Relaxed structures from a DFT study of a free-standing (010) film of 2 cation layers cut from antipolar orthorhombic (Pbca) Hf0.5Zr0.5O2; indexed on a 10.0 × 5.2 × 5.1 Å cell, Hf and Zr in alternate planes, bare

They can include metastable forms, forms that only their symmetry keeps from distorting, and reference structures, such as a clean host or a free molecule. Many lattices were held, and may come from another functional. Learned potentials proposed many of the starting structures, and made any amorphous part.

A film (4 Hf, 16 O and 4 Zr atoms), relaxed in r2SCAN+rVV10:
24
Lattice="5.0634 0 0 0 10.0227 0 0 0 18.5" pbc="T T F"
O 0.136 2.335 6.989
O 2.681 5.001 6.987
O 0.136 7.346 6.989
O 2.681 10.012 6.987
Zr 3.941 3.669 7.815
Zr 3.941 8.681 7.815
Hf 1.41 1.162 7.999
Hf 1.41 6.174 7.999
O 2.629 2.549 8.797
O 0.194 4.784 8.797
O 2.629 7.56 8.797
O 0.194 9.796 8.797
O 2.632 0.042 9.702
O 0.195 2.278 9.705
O 2.632 5.053 9.702
O 0.194 7.29 9.705
Hf 1.412 3.667 10.501
Hf 1.412 8.678 10.501
Zr 3.944 1.161 10.687
Zr 3.944 6.173 10.687
O 2.684 2.494 11.513
O 0.141 4.84 11.513
O 2.684 7.506 11.513
O 0.141 9.851 11.513

A film (4 Hf, 16 O and 4 Zr atoms), relaxed in r2SCAN+rVV10:
24
Lattice="5.0634 0 0 0 10.0227 0 0 0 19" pbc="T T F"
O 4.934 0.203 7.019
O 2.656 5.209 7.012
O 2.379 2.362 7.59
O 0.152 7.379 7.589
Zr 3.621 3.824 8.084
Zr 3.97 8.837 8.089
Hf 1.08 1.071 8.31
Hf 1.449 6.082 8.303
O 0.249 4.688 9.085
O 2.275 9.693 9.089
O 4.797 2.25 9.202
O 2.799 7.255 9.193
O 2.721 4.719 9.561
O 4.866 9.734 9.567
O 2.221 1.993 10.691
O 0.304 7.007 10.693
Hf 1.321 3.779 10.838
Hf 1.201 8.792 10.844
Zr 4.175 1.392 10.998
Zr 3.414 6.4 10.992
O 4.774 3.074 11.76
O 2.816 8.083 11.755
O 0.259 0.045 11.988
O 2.264 5.054 11.981
